Calculated properties

HSE06 predicts that Al2 Ge1 Mg1 N4 [#31] has a calculated min. direct gap of 4.88 eV.